Simulation summary

[DFT-PBE] Y₃Ni₇B₂ (P6₃/mmc): magnetization M = 0.0 μB per atom
[DFT-HSE06] Cs₂LiCoF₆ (R-3m), under biaxial strain of -1% in the (0001) plane: magnetization M = 0.4 μB per atom
[DFT-r2SCAN] Co₄B₃ (C2/c), at p = 5 GPa: magnetization M = 0.5 μB per atom
[DFT-PBE] RuCoAgAl (F-43m): magnetization M = 0.5 μB per atom
[DFT-r2SCAN] MnFePd₂ (Pmmm): magnetization M = 0.0 μB per atom
[DFT-r2SCAN] KCrV₂O₇ (P2/c): magnetization M = 0.3 μB per atom
[revTPSS] gaspéite (nickel(II) carbonate): magnetization M = 0.0 μB per atom
[WC] CoNiO4, sheet, -1% uniaxial strain along a shortest lattice vector: magnetization M = 0.2 μB per atom
[DFT-PBE] Co (Fm-3m): magnetization M = 1.6 μB per atom; vs experiment: saturation moment per atom 1.753 μB (fcc, 0 K)
[DFT-PBE] MnCoNi₂ (Pmmm), +0.75% [010] uniaxial strain: magnetization M = 1.5 μB per atom
[WC] TiF3, sheet, +1% biaxial strain in its plane: magnetization M = 0.2 μB per atom
[DFT-PBE] B2 CoGa (Pm-3m), lattice fixed to that of CoAl: magnetization M = 0.0 μB per atom
[DFT-PBEsol] ferrous sulfide (P4/nmm) (remark: not the ground state; doubtful: it relaxed to a cell whose proportions differ from the given one's by over 8%): magnetization M = 0.6 μB per atom
[HSE03] CuFeOSe (P3m1) (remark: not the ground state): magnetization M = 1.2 μB per atom
[DFT-PBE] Co₃NiSb₆As₆ (R-3): magnetization M = 0.0 μB per atom
[PBE+D3(BJ)] Mo₃ReS₄Se₄ (P3m1), at p = 1 GPa: magnetization M = 0.0 μB per atom